First-principles data

The (110) surface of Mg3AgCu2 in P4/mmm (6.6 Å film) was studied in r2SCAN+SOC, where its vacuum work function equals 3.97 eV.
The (100) face of TiRhSi in #62 (9.3 Å thick) was studied in r2SCAN+SOC, where its vacuum work function equals 3.37 eV.
Within r2SCAN meta-GGA, the (010) face of BaGa₂Ge₂ in #63 (10.7 Å thick) is found to have a vacuum work function of 3.48 eV.
A 2D sheet of TaMoS₂Se₂ in #26 (1-layer-thick film) was studied in optB88-vdW (remark: doubtful), where its vacuum work function equals 5.90 eV.
The (110) face of Ba₄GaO in #31 (12.4 Å thick) was studied in HSE06 hybrid DFT, where its vacuum work function equals 2.35 eV.
Within vdW-DF-C09, the (100) surface of MnAlGe in Pnma (6.2 Å film) (remark: doubtful: a missing or small moment may come from starting with too little spin, or none) is found to have a vacuum work function of 4.06 eV.
Within DFT (PBEsol), the (110) face of Au₃Cu₂Ge in #123 (4.4 Å thick) is found to have a vacuum work function of 4.81 eV.
Within DFT (PBEsol), the (110) face of Mg₃Sc₄Al in #123 (9.9 Å thick) is found to have a vacuum work function of 3.90 eV.